First-principles data

When Cd on Ge's site in rutile GeO2 [P42/mnm] (net spin 2 μB at charge 0 and 1 μB at charge -1) is calculated with HISS (remark: such barriers missed their lab check, and real ones can be far lower), the classical capture barrier from the configuration-coordinate curves (hole capture at charge -1) is 0.04 eV and the Marcus capture barrier (hole capture at charge -1) is 0.03 eV.
When H bound to the Ti vacancy in Ti3SiC2 [P6_3/mmc] (most stable of the nonequivalent Ti vacancy sites, H neighboring 3 Ti, one Si displaced from its regular site to a lattice site of Ti) is calculated with r²SCAN, the shortest H-Ti distance is 1.95 Å and the distance of H from the nearest ideal Si site (a vacated one) is 1.17 Å.
When the splitting of the Zr–N bond of Zr(OH)3-NH2 (a molecular model of the oxidised surface of zirconium nitride) on reaction with HCl in water (pathway with the new ligand coordinating to the metal first, 3 additional explicit waters, preformed etchant complex at 1 mol/L) is calculated with PBE0-D3(BJ)/SMD//B3LYP-D4 (remark: this method missed its lab check; includes the metal's uptake of water; the metal may hold too few waters), the Gibbs energy of the second transition state relative to the separated reactants (Zr-O forms and Zr-N breaks, 25 °C) is -68.4 kJ/mol.
When a silicon antisite on the carbon site neighboring substitutional titanium on the silicon site in 4H-SiC (4H polytype, charge +1, spin 1/2, on the quasi-cubic site of C and the quasi-cubic site of Si, about C3v symmetry, nucleus: Si with 4 C at 1.89 to 1.90 Å, 3.36 Å from the atom with the most spin) is calculated with HSE06 (remark: the isotropic part lacks core polarization), the principal ²⁹Si hyperfine value (smallest in size) is -15.5 MHz, the principal ²⁹Si hyperfine value (middle in size) is -15.5 MHz and the principal ²⁹Si hyperfine value (largest in size) is -16.5 MHz.
When Mn at the Σ9 (221)[1-10] symmetric tilt grain boundary in fcc Rh (1.15 solute atoms/nm²) is calculated with PBEsol (remark: the same calculation in r2SCAN missed its lab check), the segregation energy from its most stable site in bulk Rh (negative if bound) (most stable site) is -0.06 eV.
We ran r2SCAN ΔSCF on r2SCAN+rVV10 geometries on a Si atom (bonded to H and 3 C) of intact adsorbed SiHMe3 on fluorinated monoclinic HfO2(-111), with 18.3 F per nm² (coverage 0.76 per nm²) (remark: its lab check passed, but had no case like this; the surface is metastable, as it has a lower form; a bond of the surface opens) and found that its core-level Si 2p3/2 binding energy (from the vacuum level of the adsorbate-free surface, calibrated to one measured line) is 106.40 eV.
We ran rev-vdW-DF2//r2SCAN+rVV10 on the reaction N(surface) + 3/2 F2(g) → 3 F(surface) + 1/2 N2(g) on GaN(10-10) terminated by one F per top Ga and one H per top N, with 6.1 N/nm² substituted by 3 F apiece (lateral cell area of 0.99 nm²) (remark: not checked against measurements) and found that its mean reaction energy (from zero up to this coverage) is -8.83 eV.
We ran PBEsol on the band of the C-H stretch of CH3 bonded to N (the 2nd highest in wavenumber of 3 such; 2 modes per cell) at the reacting site after the step Hf(NMe2)4 → Hf(NMe2)3* + NMe2* on p(2×2) asymmetric-dimer phase of bare Ge(100) (lateral cell size 1.3 nm²) (remark: not checked against measurements; another conformer than in r2SCAN+rVV10; the product may have lower forms; rough, from few k-points) and found that its infrared intensity (per cell, summed over both in-plane directions) is 1100 km/mol.
When a substitutional gold atom neighboring a substitutional sulfur atom in c-Si (charge 0, spin 1/2, about Cs symmetry, nucleus: Si with 3 Si at 2.32 to 2.34 Å and 1 Au at 2.35 Å, 2.35 Å from the atom with the most spin) is calculated with PBEsol on HSE06 geometries, the net spin on the atom (in its Voronoi cell) is 0.020 electrons.
We ran LDA on the 8-formula-unit KTaO3 perovskite supercell with 4 Na substituted for K (one quasi-random cell, stress-free, space group Pmmm, pseudocubic axes a ≤ b ≤ c) (remark: the same calculation in PBEsol on the r2SCAN+rVV10 structure missed its lab check; functionals give different space groups) and found that its optical permittivity along a is 5.37, its optical permittivity along b is 5.38 and its optical permittivity along c is 5.39.
When the reaction Zn-O + H2 → Zn-H + H-O of one molecule with one Zn-O bond in amorphous Zn2SiO4 (at one 2.07 Å bond picked as typical, with the attacked Zn bonded to 5 O, and the leaving O to 1 Si and 3 Zn at angles of 96°, 117° and 121° to the bond, at the transition state) is calculated with r2SCAN+rVV10 (remark: a learned potential made the glass; reducing the cations instead may be far more favourable; a higher saddle may lie on the way), the imaginary wavenumber with the rest of the glass held still is 230 cm-1, the distance from the attacked Zn to the leaving O is 3.07 Å, the distance from the attacked Zn to the molecule's attacking H is 1.60 Å, the distance from the molecule's attacking H to the transferred H is 1.74 Å and the distance from the leaving O to the transferred H is 0.98 Å.
When near-interfacial V_O in model 2 of an amorphous HfO2/SiO2 bilayer, both layers amorphous (0.6 Å into the amorphous SiO2 from interface 1, total charge 0, reaction: the O vacancy + H2 → 2 H on its cations) is calculated with HISS (remark: one path at one site in one model; the bonds that change differ from those named; not checked against measurements), the forward barrier is 2.33 eV, the reverse barrier is 2.80 eV and the reaction energy (final less initial state) is -0.47 eV.
When substitutional aluminum on the zirconium site in monoclinic ZrO2 (charge -1, C1 symmetry, atom: the defect's Al, with 6 O as neighbours) is calculated with r²SCAN, the single-atom (Einstein) wavenumber (stiffest axis, with all other atoms held) is 397 cm-1, the single-atom (Einstein) wavenumber (middle axis, with all other atoms held) is 349 cm-1 and the single-atom (Einstein) wavenumber (softest axis, with all other atoms held) is 286 cm-1.
We ran r2SCAN+rVV10 on the reaction Sn(tfac)3* + F* → Sn vacancy + SnF(tfac)3(g) (tfac = trifluoroacetylacetonate) at a top Sn atom (originally bonded to 6 F) on SnF4(001) (1.65 nm² cell) (remark: not checked against measurements; a state may be metastable; crowded by its periodic images) and found that its desorption energy of the etch product is 3.64 eV.
We ran RPBE on diffusion of the pair of substitutional As and a vacancy on Si sites along the Σ11 (113)[1-10] symmetric tilt grain boundary in fluorite NiSi2 (remark: not checked against measurements) and found that its migration barrier (along [1-10]) is 1.46 eV, its migration barrier (along [33-2]) is 2.18 eV, its migration barrier in the easiest direction minus the bulk's is 0.17 eV and its migration barrier in the easiest direction minus the bulk's, plus the segregation energy is -0.77 eV.
We ran ωB97M-V/SMD//B3LYP-D4 on the aqueous cleavage of the Si-N bond of Si(NHSiH3)(NH2)2-NHSiH3 (a cluster model of silicon nitride) by HF with H3PO4 (3 further explicit waters, etchant at 1 mol/L, its parts already together, associative path) (remark: this method missed its lab check; probably overstates the barrier, as another protonated group would leave first; ωB97M-V's Si-N barriers are far below those from measured etch rates) and found that its Gibbs energy barrier at 25 °C (largest rise from the reactants or any minimum reached first) is 30.5 kJ/mol and its log10 of the Eyring rate per bond in s⁻¹ (25 °C, 1 mol/L of preassociated etchant) is 7.5.